Calculated properties

CdMg3Zn4Zr4 in I4mm, no. 107; HSEsol; calculated band gap: 0.0 eV
Ag2In in Cmcm, +0.75% biaxial strain in the (001) plane; SevenNet-0 (machine-learned potential) (remark: without LO-TO splitting); highest zone-center phonon: 134 cm⁻¹
Ca2CuO3 in Immm, no. 71; optB88-vdW; density of states within about 0.2 eV of the Fermi level: 0.120 states/eV per atom
Al7N2P4As in R3m; SOGGA (remark: doubtful: it includes the strain energy of another functional's geometry); formation energy: -0.4 eV per atom
Ag2CaLa in Immm, no. 71; PET-OMAD-S (machine-learned potential); volume: 26 Å³ per atom
TaTiW in Imma; PET-OMat-S (machine-learned potential) (remark: without LO-TO splitting); highest zone-center phonon: 414 cm⁻¹
As2BaNiTi in I-4m2, no. 119; PET-OMat-S (machine-learned potential); formation energy: -0.9 eV per atom
CaNiN in P42/mmc; r2SCAN; phonon-limited resistivity at 300 K: 4 μΩ cm